PBEsol predicts that Fe2CoPt5 (P4/mmm) has a crystallographic density D_x of 17.25 g/cm3, an average distance from each atom to its closest neighbor of 2.667 Å, a unit-cell edge length a of 5.391 Å, a unit-cell edge length c of 3.795 Å and a Pt-site bond length averaged over the 12 nearest neighbours of 2.695 Å.
rev-vdW-DF2 gives FeCl2 (R-3m) a crystallographic density D_x of 3.440 g/cm3, an average distance from each atom to its closest neighbor of 2.450 Å, a unit-cell edge length a of 3.472 Å, a unit-cell edge length c of 17.58 Å and a Fe-site bond length averaged over the 6 nearest neighbours of 2.450 Å. In the lab, it shows a density of 3.2 g/cm³ and a = 3.579 Å (CdCl2 type).